crystal, symmetry, case, functional, result, measured
B2W3, "Fddd, no. 70", -, r²SCAN, crystallographic density Dx 15.97 g/cm³; ΔE vs. competing phases 39 meV per atom; cohesive energy 7.53 eV/atom; D(EF) 0.25 per eV per atom, -
AgIn5Rh6, "Cmmm, no. 65", -, r²SCAN, crystallographic density Dx 11.07 g/cm³; ΔE vs. competing phases -7 meV per atom; cohesive energy 4.40 eV/atom; D(EF) 0.20 per eV per atom, -
LiMnNiO4, "Imma, no. 74", -, r2SCAN+U, crystallographic density Dx 4.57 g/cm³; ΔE vs. competing phases 10 meV per atom, -
Ag2PtS, "Cmcm, no. 63", -, r²SCAN, crystallographic density Dx 10.44 g/cm³; ΔE vs. competing phases 121 meV per atom; cohesive energy 3.73 eV/atom; D(EF) 0.13 per eV per atom, -
AsP3Si2Zn2, "C2, no. 5", -, r²SCAN, crystallographic density Dx 3.78 g/cm³; ΔE vs. competing phases 4 meV per atom; cohesive energy 3.53 eV/atom, -
Al2Pt3Y, "Imma, no. 74", -, r²SCAN, crystallographic density Dx 11.59 g/cm³; ΔE vs. competing phases 76 meV per atom; cohesive energy 5.91 eV/atom; D(EF) 0.30 per eV per atom, -
SbTe5, "P2/m, no. 10", -, r2SCAN+D4, crystallographic density Dx 6.62 g/cm³; ΔE vs. competing phases 75 meV per atom; D(EF) 0.42 per eV per atom, -
GaLa2N3, "C2/c, no. 15", -, r²SCAN, crystallographic density Dx 6.92 g/cm³; ΔE vs. competing phases -26 meV per atom; cohesive energy 5.43 eV/atom, "GaLa2N3 (phase not stated): density = 6.97 g/cm³ (167 K, calculated from X-ray cell)"
AuNb26, "Im-3m, no. 229", non-spin-polarized, r²SCAN, crystallographic density Dx 8.95 g/cm³; cohesive energy 6.34 eV/atom; D(EF) 1.203 per eV per atom, -
NiS4Ta2, "P-3m1, no. 164", -, r2SCAN+rVV10, crystallographic density Dx 7.88 g/cm³; ΔE vs. competing phases 66 meV per atom; cohesive energy 5.89 eV/atom; D(EF) 0.18 per eV per atom, -
α-GeSe, "Pnma, no. 62", -, optB86b-vdW, crystallographic density Dx 5.41 g/cm³; ΔE vs. competing phases 6 meV per atom, density = 5.52 g/cm³ (orthorhombic)
Al2GeSc, "I4/mmm, no. 139", -, r²SCAN, crystallographic density Dx 4.11 g/cm³; ΔE vs. competing phases 44 meV per atom; cohesive energy 4.21 eV/atom; D(EF) 0.26 per eV per atom, -
Ag5Cd7La, "Imm2, no. 44", -, r²SCAN, crystallographic density Dx 8.95 g/cm³; ΔE vs. competing phases 14 meV per atom; cohesive energy 2.15 eV/atom; D(EF) 0.50 per eV per atom, -
Au7Zn, "C2/m, no. 12", -, r2SCAN+rVV10, crystallographic density Dx 17.82 g/cm³; ΔE vs. competing phases 12 meV per atom; cohesive energy 3.61 eV/atom; D(EF) 0.28 per eV per atom, -
K3O12Ta4, "Im-3m, no. 229", -, r²SCAN, crystallographic density Dx 6.83 g/cm³; ΔE vs. competing phases 76 meV per atom; cohesive energy 6.42 eV/atom; D(EF) 0.30 per eV per atom, -
Ca8CoNb8NiO24, "P-1, no. 2", non-spin-polarized, r²SCAN, crystallographic density Dx 5.18 g/cm³; cohesive energy 6.24 eV/atom; D(EF) 0.217 per eV per atom, -
O32SbSi7Zr8, "I-4, no. 82", -, PBE0, crystallographic density Dx 5.37 g/cm³; ΔE vs. competing phases 127 meV per atom, -
Th3AsSe2, C2/c, -, r2SCAN+rVV10, crystallographic density Dx 9.78 g/cm³; ΔE vs. competing phases 1 meV per atom; cohesive energy 6.30 eV/atom; D(EF) 0.64 per eV per atom, -
Ca3SeO6, R-3, -, r²SCAN, crystallographic density Dx 4.03 g/cm³; ΔE vs. competing phases 28 meV per atom; cohesive energy 4.93 eV/atom, -
KO5TaTi, "Pnma, no. 62", -, r²SCAN, crystallographic density Dx 5.10 g/cm³; ΔE vs. competing phases 55 meV per atom; cohesive energy 6.49 eV/atom, -
Ca3Ag2Al7, R-3m, -, r²SCAN, crystallographic density Dx 3.60 g/cm³; ΔE vs. competing phases -6 meV per atom; cohesive energy 3.43 eV/atom; D(EF) 0.38 per eV per atom, -
Al3Y2, "Fdd2, no. 43", -, r²SCAN, crystallographic density Dx 3.81 g/cm³; ΔE vs. competing phases 44 meV per atom; cohesive energy 4.30 eV/atom; D(EF) 0.72 per eV per atom, -
wurtzite SeZn, "P63mc, no. 186", -, r2SCAN+rVV10, crystallographic density Dx 5.34 g/cm³; ΔE vs. competing phases -490 meV per atom; cohesive energy 3.02 eV/atom, density = 5.266 g/cm³ (wurtzite); SeZn (F-43m): cohesive energy = 2.58 eV per atom (heats of formation)
Ge2MgO5, "Cmcm, no. 63", -, r²SCAN, crystallographic density Dx 4.90 g/cm³; cohesive energy 5.02 eV/atom, -